DFT results

1. Zr5Ni3 (space group P4/mmm): r²SCAN bulk modulus 126 GPa
2. ZrTiV10 (space group C2/m): PET-OMat-S (machine-learned potential) bulk modulus 140 GPa